{"compound": "cubic Y6Mg23Au", "space_group": "Fm-3m, #225", "method": "DFT-r2SCAN", "unscreened free-carrier plasma energy ħω_p [eV]": 2.35, "lowest plasmon energy ħω_pl [eV]": 11.38, "plasmonic figure of merit −ε′/ε″ at 633 nm": 0.63, "percentage of solar radiation absorbed by an opaque slab [%]": 29, "T_vis of a 10 nm film [%]": 23, "interband ε_2 averaged over 800–2500 nm": 55}
{"compound": "cubic YScCu4", "space_group": "F-43m, #216", "method": "DFT-r2SCAN", "unscreened free-carrier plasma energy ħω_p [eV]": 5.02, "lowest plasmon energy ħω_pl [eV]": 12.59, "plasmonic figure of merit −ε′/ε″ at 633 nm": 0.20, "percentage of solar radiation absorbed by an opaque slab [%]": 37, "T_vis of a 10 nm film [%]": 33, "interband ε_2 averaged over 800–2500 nm": 31}